Calculated properties

1. yttrium scandium oxide (Y3Sc5O4) in C2, monoclinic: SevenNet-0 (machine-learned potential) min. optical phonon freq. at Γ (imag. as negative) -39.11 cm-1
2. SrMgAu2Zn2 in P-3m1: DFT-PBEsol min. optical phonon freq. at Γ (imag. as negative) 53.75 cm-1
3. Ca3Ag2Al in Cmmm: PET-MAD-S 1.6 (machine-learned potential) min. optical phonon freq. at Γ (imag. as negative) 34.92 cm-1
4. Mo2CoB2 in Immm, +0.5% biaxial strain in the (001) plane: DFT-PBEsol min. optical phonon freq. at Γ (imag. as negative) 220.4 cm-1
5. CaAg2GeS4 in I222, orthorhombic: DFT-HSE06 min. optical phonon freq. at Γ (imag. as negative) 38.31 cm-1
6. indium gallium aluminum arsenide (InGa2Al2As5) in I-4m2, tetragonal: DFT-r2SCAN min. optical phonon freq. at Γ (imag. as negative) 53.74 cm-1, average κL at 300 K 21.13 W m-1 K-1, phonon thermal conductivity κph in the plane normal to c at 300 K 25.45 W m-1 K-1, isotropic average of the lattice thermal conductivity tensor at 300 K in the absence of isotopic disorder 21.30 W m-1 K-1
7. Ra2YAsO6 in Fm-3m, cubic: DFT-r2SCAN min. optical phonon freq. at Γ (imag. as negative) 103.3 cm-1, mean high-frequency relative permittivity 4.228, orientationally averaged refractive index in the long-wavelength limit 2.056, signed birefringence (nε − nω) 0.000
8. cadmium zinc oxide (Cd3Zn4O7) in R3m, rhombohedral: DFT-PBEsol min. optical phonon freq. at Γ (imag. as negative) 21.53 cm-1
9. lithium copper gallium selenide (LiCuGa2Se4) in I-42m, tetragonal, -0.5% [100] uniaxial strain: PET-OMAD-S (machine-learned potential) min. optical phonon freq. at Γ (imag. as negative) 69.11 cm-1
10. intermetallic NiAuIn2 in P-3m1, trigonal: PET-OMat-S (machine-learned potential) min. optical phonon freq. at Γ (imag. as negative) 91.47 cm-1
11. cesium potassium palladium germanide (CsKPdGe2) in P-6m2, hexagonal: DFT-r2SCAN min. optical phonon freq. at Γ (imag. as negative) 22.83 cm-1
12. intermetallic Mg2YRu2 in I4/mmm, tetragonal: SevenNet-0 (machine-learned potential) min. optical phonon freq. at Γ (imag. as negative) 96.23 cm-1